At the AFQMC on cohesion (with the RPA's size correction) level, Li2SnGeS4 in I-42m, No. 121 shows a cohesive energy by AFQMC of 3.759 eV per atom and a share of the cohesive energy that comes from correlation of 43 %. At the AFQMC on cohesion (with the RPA's size correction) level, BaBi2O6 in P-31m shows a cohesive energy by AFQMC of 4.072 eV per atom and a share of the cohesive energy that comes from correlation of 61 %. At the AFQMC on cohesion (with the RPA's size correction) level, Ba2Ca2Sb2O in I4/mmm shows a cohesive energy by AFQMC of 4.09 eV per atom and a share of the cohesive energy that comes from correlation of 38 %. At the AFQMC on cohesion (with the RPA's size correction) level, CdSnP2 chalcopyrite shows a cohesive energy by AFQMC of 3.056 eV per atom and a share of the cohesive energy that comes from correlation of 54 %.